First-principles data

Calculations on BaPtSn (space group P213) with r2SCAN meta-GGA yield a distance between the nearest platinum and tin atoms of 2.59 Å and a distance between the nearest barium and platinum atoms of 3.28 Å.

Calculations on Ni$_2$Pd$_6$Au$_3$ (space group P-1, no. 2) with r2SCAN meta-GGA yield a distance between the nearest nickel and palladium atoms of 2.62 Å, a distance between the nearest nickel and gold atoms of 2.73 Å and a distance between the nearest palladium and gold atoms of 2.74 Å.

With r2SCAN meta-GGA, we obtain for YScS3 (space group Pnma) a distance between the nearest scandium and sulfur atoms of 2.56 Å and a distance between the nearest yttrium and sulfur atoms of 2.78 Å.

Calculations on CuP$_3$O$_9$ (space group P2$_1$2$_1$2$_1$, no. 19) with r2SCAN meta-GGA yield a distance between the nearest phosphorus and oxygen atoms of 1.49 Å and a distance between the nearest copper and oxygen atoms of 1.92 Å.

With r2SCAN meta-GGA, we obtain for KAg$_2$SnF$_8$ (space group P2/m, no. 10) a distance between the nearest tin and fluorine atoms of 1.97 Å, a distance between the nearest silver and fluorine atoms of 2.19 Å and a distance between the nearest potassium and fluorine atoms of 2.60 Å.

With r2SCAN+rVV10, we obtain for RbSbTe$_2$ (space group R-3m, no. 166) a distance between the nearest antimony and tellurium atoms of 3.09 Å and a distance between the nearest rubidium and tellurium atoms of 3.63 Å.

Calculations on BaSnTeO$_6$ (space group P-31c, no. 163) with r2SCAN meta-GGA yield a distance between the nearest tellurium and oxygen atoms of 1.94 Å, a distance between the nearest tin and oxygen atoms of 2.07 Å and a distance between the nearest barium and oxygen atoms of 2.71 Å.

Calculations on Nb$_2$IrZn (space group Pmmm, no. 47) with r2SCAN meta-GGA yield a d$_{NN}$(Nb–Nb) of 2.69 Å and a distance between the nearest iridium and zinc atoms of 2.76 Å.